Computed values

Formula  Space group  Case  Functional  V_rel(pair) − ΣV_rel(isolated defects) [Å3]  Maximum host-atom displacement [Å]  Bader charge on C [e]  d_min(C-Al) [Å]  Bader charge on O [e]  d_min(O-Al) [Å]
RuAl  Pm-3m  C-O pair (interstitial C and interstitial O), CsCl type structure, 108-site supercell, 3.07 Å apart, sharing no host neighbours, C beside 2 Al and 4 Ru, O beside 2 Al and 2 Ru  r²SCAN  0.4  0.44  -1.52  1.93  -1.42  1.82